Compound; Space group; Case; Method; Remark; Result
InO3Sc; R3, No. 146; V_O^× center (site 2 of 2), 40 atoms per supercell; DD-r2SCANH; -; "calculated largest Eg near the Fermi energy 4.323 eV; calculated ε(lowest unoccupied) − ε(highest occupied) 4.323 eV"
Al3Mg2Rh; P6_3/mmc, No. 194; V_Mg^× center, 36-atom supercell, referenced to the pure elements; PET-OMat-S (machine-learned potential); -; ΔEf 1.42 eV
In4Se3S; -; sheet; GGA-PBEsol; doubtful; IP 6.06 eV
Ti4NbMoSi2; Pm; -; r²SCAN; -; ΔEf -0.47 eV per atom